Calculated properties

Within PBEsol on HSE06 geometries, an N vacancy (charge 0; spin moment 1 μB; 6.2 Å into the amorphous Si3N4 from the interface; nearest its centre are N at 1.0 Å, Si at 1.9 Å and Si at 2.1 Å) in a stack of SiO2 on Si3N4 (remark: atoms' shifts narrowly missed their lab check; one small model of the interface) is found to have an initial-state N 1s core-electron binding energy shift (ΔCEBE) induced by the defect on one atom lying 3.3 Å from its centre, the higher in value of 2 classes at that radius of 0.07 eV, an initial-state N 1s XPS shift produced by the defect at a single atomic site 3.4 Å from its center of 0.47 eV, an initial-state contribution to the defect-induced Si 2p binding-energy shift ΔE_B of an individual atom 3.4 Å from the defect center (algebraically lower of 2 distinct shifts at that distance) of -0.03 eV and an initial-state Si 2p core-electron binding energy shift (ΔCEBE) induced by the defect on one atom lying 3.4 Å from its centre, the higher in value of 2 classes at that radius of 0.13 eV.

An N vacancy (charge +3; 5.3 Å into the amorphous Si3N4 from the interface at the N face (000-1) of Al0.25Ga0.75N; nearest its centre are N at 2.2 Å, Si at 2.4 Å and Si at 2.6 Å) in a stack of Si3N4/Al0.25Ga0.75N stack with interfaces on the polar Al0.25Ga0.75N faces was studied in PBEsol on HSE06 geometries (remark: atoms' shifts narrowly missed their lab check; one small model of the interface; includes a wider rearrangement of the stack; atoms move off their sites), where its initial-state N 1s XPS shift produced by the defect at a single atomic site 3.2 Å from its center equals -0.05 eV, its initial-state N 1s XPS shift produced by the defect at a single atomic site 3.3 Å from its center equals 1.07 eV, its initial-state contribution to the defect-induced Si 2p binding-energy shift ΔE_B of an individual atom 3.3 Å from the defect center (algebraically lower of 2 distinct shifts at that distance) equals 0.33 eV and its initial-state Si 2p core-electron binding energy shift (ΔCEBE) induced by the defect on one atom lying 3.3 Å from its centre, the higher in value of 2 classes at that radius equals 0.50 eV.

Within PBEsol on r2SCAN geometries, interstitial H (1.6 Å into the amorphous HfO2 from the electrode's outer plane; nearest its centre are H at 0.0 Å, Ti at 1.8 Å and Hf at 2.0 Å) in a stack of a-HfO2 between two TiN(001) contacts (remark: atoms' shifts narrowly missed their lab check; one small model of the interface; the stack has a lower, rebuilt form; includes a wider rearrangement of the stack; atoms move off their sites) is found to have an initial-state N 1s XPS shift produced by the defect at a single atomic site 2.6 Å from its center of -0.09 eV, an initial-state O 1s XPS shift produced by the defect at a single atomic site 2.8 Å from its center of 0.10 eV, an initial-state N 1s XPS shift produced by the defect at a single atomic site 2.9 Å from its center of 0.04 eV, an initial-state O 1s XPS shift produced by the defect at a single atomic site 3.0 Å from its center of -0.12 eV, an initial-state O 1s XPS shift produced by the defect at a single atomic site 3.1 Å from its center of 0.14 eV and an initial-state Ti 2p XPS shift produced by the defect at a single atomic site 3.1 Å from its center of 0.03 eV.

Within PBEsol on HSE06 geometries, interstitial H (charge +1; 3.3 Å into the amorphous Si3N4 from the interface; nearest its centre are H at 0.0 Å, N at 1.0 Å and H at 1.6 Å) in a stack of Si3N4-on-silicon system with (111) substrate orientation (remark: atoms' shifts narrowly missed their lab check; one small model of the interface) is found to have an initial-state N 1s XPS shift produced by the defect at a single atomic site 1.0 Å from its center of 2.73 eV, an initial-state N 1s XPS shift produced by the defect at a single atomic site 2.2 Å from its center of 0.64 eV, an initial-state Si 2p XPS shift produced by the defect at a single atomic site 2.3 Å from its center of 1.04 eV, an initial-state Si 2p XPS shift produced by the defect at a single atomic site 2.4 Å from its center of 1.04 eV, an initial-state Si 2p XPS shift produced by the defect at a single atomic site 2.6 Å from its center of 0.40 eV and an initial-state N 1s XPS shift produced by the defect at a single atomic site 2.7 Å from its center of 0.48 eV.

Within PBEsol on HSE06 geometries, an N vacancy (charge +3; 4.0 Å into the amorphous Si3N4 from the interface at the N face (000-1) of GaN; nearest its centre are Si at 1.7 Å, N at 1.7 Å and N at 2.1 Å) in a stack of Si3N4/GaN stack with interfaces on the polar GaN faces (remark: atoms' shifts narrowly missed their lab check; one small model of the interface) is found to have an initial-state N 1s XPS shift produced by the defect at a single atomic site 2.6 Å from its center of 1.58 eV, an initial-state contribution to the defect-induced N 1s binding-energy shift ΔE_B of an individual atom 2.9 Å from the defect center (algebraically lower of 2 distinct shifts at that distance) of 1.00 eV, an initial-state N 1s core-electron binding energy shift (ΔCEBE) induced by the defect on one atom lying 2.9 Å from its centre, the higher in value of 2 classes at that radius of 1.71 eV, an initial-state N 1s XPS shift produced by the defect at a single atomic site 3.0 Å from its center of 1.77 eV, an initial-state Si 2p XPS shift produced by the defect at a single atomic site 3.0 Å from its center of 1.54 eV and an initial-state contribution to the defect-induced N 1s binding-energy shift ΔE_B of an individual atom 3.1 Å from the defect center (algebraically lower of 2 distinct shifts at that distance) of 0.70 eV.